r2SCAN+rVV10 run on tetragonal HfO₂ in P42/nmc with La at 6.25% and Gd at 6.25% of the cation sites and O vacancies at 3.12% of the O sites for charge neutrality, fully relaxed, single Hf₂₈La₂Gd₂O₆₂ SQS (remark: not checked against measurements; the tetragonal cell is distorted, and is tetragonal only on average) finished: min(apc, bpc, cpc) = 5.111 Å, intermediate pseudocubic lattice parameter = 5.116 Å, long-axis lattice parameter of the pseudocubic cell = 5.186 Å
r2SCAN+rVV10 run on P21/c ZrO₂, film constrained in plane to the (011) net of the polar phase, biaxially strained by -3%, in its own energetically favored orientation (remark: not checked against measurements) finished: min(apc, bpc, cpc) = 5.113 Å, intermediate pseudocubic lattice parameter = 5.175 Å, long-axis lattice parameter of the pseudocubic cell = 5.403 Å
r2SCAN run on HfO₂ with the monoclinic P21/c structure, In acceptors on 6.25% of the cation sublattice, O-site vacancies (1.56%) providing charge compensation, lattice-matched to the polar phase's (001) plane under -2% biaxial strain, own minimum-energy orientation, cation disorder from a single Hf₃₀In₂O₆₃ SQS (remark: not checked against measurements) finished: min(apc, bpc, cpc) = 4.939 Å, intermediate pseudocubic lattice parameter = 5.143 Å, long-axis lattice parameter of the pseudocubic cell = 5.376 Å
PBEsol run on ZrO₂ + 6.25 at.% Lu + 6.25 at.% Nb (cation basis), orthorhombic Pbca, antipolar, fully relaxed, single Zr₂₈Lu₂Nb₂O₆₄ SQS (remark: not checked against measurements) finished: min(apc, bpc, cpc) = 5.021 Å, intermediate pseudocubic lattice parameter = 5.073 Å, long-axis lattice parameter of the pseudocubic cell = 5.246 Å
r2SCAN+rVV10 run on monoclinic (P21/c) HfO2 with La on 6.25% of the cation sites and compensating vacancies on 1.56% of the O sites, clamped to the polar phase's (111) plane at -3% biaxial strain, in its own lowest orientation, one quasi-random Hf30La2O63 cell (remark: not checked against measurements) finished: min(apc, bpc, cpc) = 5.087 Å, intermediate pseudocubic lattice parameter = 5.116 Å, long-axis lattice parameter of the pseudocubic cell = 5.272 Å
PBEsol run on tetragonal Hf₀.₅Zr₀.₅O₂ in P42/nmc with Al at 6.25% and Ge at 3.12% of the cation sites and O vacancies at 1.56% of the O sites for charge neutrality, fully relaxed, single Zr₁₅Hf₁₄Al₂GeO₆₃ SQS (remark: not checked against measurements; the tetragonal cell is distorted, and is tetragonal only on average) finished: min(apc, bpc, cpc) = 5.042 Å, intermediate pseudocubic lattice parameter = 5.055 Å, long-axis lattice parameter of the pseudocubic cell = 5.179 Å
r2SCAN+rVV10 run on baddeleyite-type (P21/c) Hf₀.₅Zr₀.₅O₂ with Y substituting 6.25% of the cations, dopant-compensating vacancies on 1.56% of the O sites and additional uncompensated vacancies on 1.56% of the O sites, fully relaxed, single Hf₁₅Zr₁₅Y₂O₆₂ SQS (remark: not checked against measurements; a structure wasn't relaxed in its final electronic state) finished: min(apc, bpc, cpc) = 5.138 Å, intermediate pseudocubic lattice parameter = 5.213 Å, long-axis lattice parameter of the pseudocubic cell = 5.299 Å
HSE06 run on monoclinic (P21/c) ZrO₂ with Ga on 6.25% of cation sites and F on 3.12% of anion sites, fully relaxed, single Zr₃₀Ga₂O₆₂F₂ SQS (remark: not checked against measurements) finished: min(apc, bpc, cpc) = 5.145 Å, intermediate pseudocubic lattice parameter = 5.165 Å, long-axis lattice parameter of the pseudocubic cell = 5.341 Å
PBEsol run on ZrO₂:La,Ga (P21/c monoclinic), La on 6.25% and Ga on 6.25% of cation sites, compensating vacancies on 3.12% of O sites, fully relaxed, single Zr₂₈La₂Ga₂O₆₂ SQS (remark: not checked against measurements) finished: min(apc, bpc, cpc) = 5.148 Å, intermediate pseudocubic lattice parameter = 5.206 Å, long-axis lattice parameter of the pseudocubic cell = 5.313 Å
r2SCAN run on monoclinic (P21/c) HfO2 with Ce on 12.5% of the cation sites, clamped to the polar phase's (001) plane at 0% biaxial strain, in its own lowest orientation, one quasi-random Hf28Ce4O64 cell (remark: not checked against measurements) finished: min(apc, bpc, cpc) = 5.085 Å, intermediate pseudocubic lattice parameter = 5.289 Å, long-axis lattice parameter of the pseudocubic cell = 5.332 Å
LDA run on antipolar Pbca ZrO₂ co-doped with 12.5% Sc on the cation sublattice and 6.25% F on the anion sublattice, fully relaxed, single Zr₂₈Sc₄O₆₀F₄ SQS (remark: not checked against measurements) finished: min(apc, bpc, cpc) = 4.982 Å, intermediate pseudocubic lattice parameter = 5.038 Å, long-axis lattice parameter of the pseudocubic cell = 5.199 Å
LDA run on antipolar Pbca phase of HfO₂ with 12.5% Ti substitution on the cation sublattice, fully relaxed, single Hf₂₈Ti₄O₆₄ SQS (remark: not checked against measurements) finished: min(apc, bpc, cpc) = 4.910 Å, intermediate pseudocubic lattice parameter = 4.971 Å, long-axis lattice parameter of the pseudocubic cell = 5.144 Å
LDA run on tetragonal P42/nmc ZrO₂ with Ti substituting 6.25% of the cations, lattice-matched to the polar phase's (111) plane under -2% biaxial strain, own minimum-energy orientation, cation disorder from a single Zr₃₀Ti₂O₆₄ SQS (remark: not checked against measurements) finished: min(apc, bpc, cpc) = 5.009 Å, intermediate pseudocubic lattice parameter = 5.015 Å, long-axis lattice parameter of the pseudocubic cell = 5.130 Å
r2SCAN+rVV10 run on Al/Ce co-doped HfO₂ (12.5/6.25 cat.%, antipolar o-phase, Pbca) with 3.12% of its O sites vacant for charge balance, fully relaxed, single Hf₂₆Al₄Ce₂O₆₂ SQS (remark: not checked against measurements) finished: min(apc, bpc, cpc) = 5.002 Å, intermediate pseudocubic lattice parameter = 5.040 Å, long-axis lattice parameter of the pseudocubic cell = 5.149 Å
r2SCAN+rVV10 run on Hf₀.₅Zr₀.₅O₂ with the monoclinic P21/c structure, Sc acceptors on 6.25% of the cation sublattice, O-site vacancies (1.56%) providing charge compensation, lattice-matched to the polar phase's (111) plane under -1% biaxial strain, own minimum-energy orientation, cation disorder from a single Hf₁₅Zr₁₅Sc₂O₆₃ SQS (remark: not checked against measurements; the monoclinic phase is strongly distorted) finished: min(apc, bpc, cpc) = 5.059 Å, intermediate pseudocubic lattice parameter = 5.161 Å, long-axis lattice parameter of the pseudocubic cell = 5.350 Å
r2SCAN run on antipolar orthorhombic (Pbca) HfO2 with Mg on 3.12% of the cation sites and compensating vacancies on 1.56% of the O sites, clamped to the polar phase's (111) plane at +3% biaxial strain, in its own lowest orientation, one quasi-random Hf31MgO63 cell (remark: not checked against measurements) finished: min(apc, bpc, cpc) = 5.089 Å, intermediate pseudocubic lattice parameter = 5.123 Å, long-axis lattice parameter of the pseudocubic cell = 5.302 Å
r2SCAN+rVV10 run on tetragonal (P42/nmc) ZrO2 with Al on 6.25% of the cation sites and compensating vacancies on 1.56% of the O sites, clamped to the polar phase's (001) plane at -3% biaxial strain, in its own lowest orientation, one quasi-random Zr30Al2O63 cell (remark: not checked against measurements) finished: min(apc, bpc, cpc) = 4.892 Å, intermediate pseudocubic lattice parameter = 5.099 Å, long-axis lattice parameter of the pseudocubic cell = 5.247 Å
PBEsol run on tetragonal (P42/nmc) Hf0.5Zr0.5O2 with La on 12.5% of the cation sites, Ge on 6.25% of the cation sites and compensating vacancies on 3.12% of the O sites, stress-free, one quasi-random Hf13Zr13La4Ge2O62 cell (remark: not checked against measurements; the tetragonal cell is distorted, and is tetragonal only on average) finished: min(apc, bpc, cpc) = 5.117 Å, intermediate pseudocubic lattice parameter = 5.164 Å, long-axis lattice parameter of the pseudocubic cell = 5.195 Å
PBEsol run on non-polar orthorhombic (Pbcn) Hf0.5Zr0.5O2 with Si on 12.5% of the cation sites, stress-free, one quasi-random Hf14Zr14Si4O64 cell (remark: not checked against measurements) finished: min(apc, bpc, cpc) = 4.911 Å, intermediate pseudocubic lattice parameter = 5.065 Å, long-axis lattice parameter of the pseudocubic cell = 5.314 Å
r2SCAN run on Hf₀.₅Zr₀.₅O₂ + 9.38 at.% Y + 9.38 at.% P (cation basis), orthorhombic Pbca, antipolar, fully relaxed, single Hf₁₃Zr₁₃Y₃P₃O₆₄ SQS (remark: not checked against measurements) finished: min(apc, bpc, cpc) = 5.059 Å, intermediate pseudocubic lattice parameter = 5.168 Å, long-axis lattice parameter of the pseudocubic cell = 5.313 Å
r2SCAN+rVV10 run on non-polar Pbcn phase of HfO₂ with 18.8% of the cations replaced by Sn, fully relaxed, single Hf₂₆Sn₆O₆₄ SQS (remark: not checked against measurements) finished: min(apc, bpc, cpc) = 4.880 Å, intermediate pseudocubic lattice parameter = 5.202 Å, long-axis lattice parameter of the pseudocubic cell = 5.709 Å
LDA run on polar orthorhombic (Pca21) Hf0.5Zr0.5O2 with La on 6.25% of the cation sites and compensating vacancies on 1.56% of the O sites, clamped to the polar phase's (111) plane at -1% biaxial strain, in its own lowest orientation, one quasi-random Hf15Zr15La2O63 cell (remark: not checked against measurements) finished: min(apc, bpc, cpc) = 5.006 Å, intermediate pseudocubic lattice parameter = 5.052 Å, long-axis lattice parameter of the pseudocubic cell = 5.198 Å
LDA run on monoclinic (P21/c) Hf0.5Zr0.5O2 with Gd on 12.5% of the cation sites and compensating vacancies on 3.12% of the O sites, clamped to the polar phase's (001) plane at -2% biaxial strain, in its own lowest orientation, one quasi-random Hf14Zr14Gd4O62 cell (remark: not checked against measurements) finished: min(apc, bpc, cpc) = 4.943 Å, intermediate pseudocubic lattice parameter = 5.102 Å, long-axis lattice parameter of the pseudocubic cell = 5.358 Å
HSE06 run on HfO₂:Al,Ti (P21/c monoclinic), Al on 6.25% and Ti on 3.12% of cation sites, compensating vacancies on 1.56% of O sites, fully relaxed, single Hf₂₉Al₂TiO₆₃ SQS (remark: not checked against measurements) finished: min(apc, bpc, cpc) = 5.111 Å, intermediate pseudocubic lattice parameter = 5.125 Å, long-axis lattice parameter of the pseudocubic cell = 5.306 Å